DFT results

We ran r²SCAN molecular dynamics on one impact of a neutral 25 eV Xe atom on initially bare Si(100), with buckled dimers (p(2×2)), after adding 10.2 Cl per nm² (incident along the normal, aimed at a point 0.1 Å from the highest Si atom, on a line that passes 1.85 Å from Cl 1.0 Å above the top and 0.10 Å from Si at the top, slab at 0 K) (remark: not checked against measurements; one trajectory, not a mean) and found that its kinetic energy of the reflected Xe is 1.44 eV, its share of its energy that the reflected Xe keeps is 5.7 %, its exit angle of the reflected Xe (from the normal) is 17 degrees and its scattering angle of the reflected Xe (from its incident direction) is 163 degrees.